DFT results

Ag2ThBa2Se5(010) slab [C2/m], 8.7 Å film
functional: DFT-PBEsol
IP: 4.54 eV

Hg3CdSe2Te2(11-20) slab [R3m], 6.7 Å film
functional: BEEF-vdW
IP: 5.38 eV

GaAgMg2Se4(100) slab [I-42m], 6.0 Å film
functional: mBEEF
IP: 6.23 eV

AlInPSb(11-20) slab [R3m], 10.5 Å film
functional: r2SCAN+rVV10
IP: 4.93 eV

GeS2(010) slab [Fdd2], 9.4 Å film
functional: vdW-DF3-opt2
IP: 6.40 eV

InNa4Br5(100) slab [I4/m], 14.4 Å film
functional: r2SCAN+D4
IP: 4.06 eV

PtHf3Se8 [C2/m], atomically thin sheet, 2 layers
functional: r2SCAN+D3(BJ)-ATM
IP: 5.65 eV

RaF2(110) slab [Fm-3m], 4.5 Å film
functional: DFT-HSE06
IP: 7.92 eV

Ga4TeSeS2, As incorporated on the Se sublattice in a sheet, 1 in 4
functional: HSEsol
remark: doubtful
IP: 5.90 eV

ordered GaP0.6As0.4(100) slab [Imm2], 7.8 Å film
functional: TASK
IP: 5.47 eV

Li2TeCl6 [P-31m], sheet, 3 layers
functional: rVV10
IP: 7.52 eV

InTe, atomically thin sheet
functional: DFT (LDA)
IP: 5.61 eV